{"compound": "stillwellite-type BaBPO₅", "method": "DFT-r2SCAN", "electron effective mass for density of states calculations [m₀]": 0.49, "conduction-band effective DOS at 300 K [cm^-3]": 8.7e+18, "spacing of the two lowest CBs [eV]": 0.70, "effective mass (holes) [m₀]": 2.2, "effective hole mass for density of states calculations [m₀]": 2.4, "VB effective density of states at 300 K [cm^-3]": 9.6e+19}
{"compound": "Li2BiSbSe4", "space_group": "P2/m", "method": "DFT-r2SCAN", "average partial charge on lithium by Bader partitioning [e]": 0.91, "average partial charge on bismuth by Bader partitioning [e]": 1.18, "average partial charge on antimony by Bader partitioning [e]": 1.06, "average partial charge on selenium by Bader partitioning [e]": -1.01}
{"compound": "RbCaUBr6", "space_group": "P-31c", "method": "r²SCAN+U", "nearest-neighbour bond length d(Ca–Br) [angstrom]": 2.90, "nearest-neighbour bond length d(U–Br) [angstrom]": 2.93, "nearest-neighbour bond length d(Rb–Br) [angstrom]": 3.46}
{"compound": "RuHfSi", "space_group": "P6̄2m", "method": "DFT-r2SCAN", "bulk modulus [GPa]": 214}
{"compound": "K2Er4Cu4S9", "space_group": "C2/m", "method": "DFT-r2SCAN", "nearest-neighbour bond length d(Cu–S) [angstrom]": 2.32, "nearest-neighbour bond length d(Er–S) [angstrom]": 2.65, "nearest-neighbour bond length d(K–S) [angstrom]": 3.14}
{"compound": "In₃Sc₂Y₃", "space_group": "Immm", "method": "DFT-r2SCAN", "nearest-neighbour bond length d(Sc–In) [angstrom]": 3.00, "nearest-neighbour bond length d(Y–In) [angstrom]": 3.21}
{"compound": "NpNaCsCl₆", "space_group": "P3̄1c", "method": "r²SCAN+U", "average Bader volume of Cs [Å^3]": 39.9, "average Bader volume of Na [Å^3]": 9.3, "average Bader volume of Np [Å^3]": 18.4, "average Bader volume of Cl [Å^3]": 36.5}
{"compound": "ZnPtPdNi", "space_group": "I4̄m2", "method": "DFT-r2SCAN", "Vzz(Ni) [×10²¹ V/m²]": 7.32, "quadrupole asymmetry parameter for nickel": 0.00, "magnitude of e²qQ/h at the Ni site [MHz]": 28.7, "Ni NQR frequency ν_NQR (highest line) [MHz]": 14.3, "Vzz(Pd) [×10²¹ V/m²]": 4.44, "quadrupole asymmetry parameter for palladium": 0.00}